When LaCo2GeN (Cmcm) is calculated with DFT-LDA, the magnetic moment per atom is 0.2 Bohr magnetons per atom.
When V2Pt3S3Se7 (Cm) is calculated with r²SCAN+D3(BJ), the magnetic moment per atom is 0.1 Bohr magnetons per atom.